Calculated properties

| formula | space group | theory | formation energy per atom [eV atom⁻¹] |
|---|---|---|---|
| Ag | C2221 | r²SCAN | 0.03 |
| BaCuRb2 | P-3m1 | r²SCAN | 0.01 |
| BiLuO3 | R3c | r²SCAN | -2.53 |
| AuIn3Te5 | C222 | r²SCAN+rVV10 | -0.34 |